Calculated properties

Q: What does DFT-r2SCAN give for Li4P4O8N4H4·4H2O (space group P-1) (remark: without LO-TO splitting)?
A: The ω_max(Γ) is 3545 1/cm.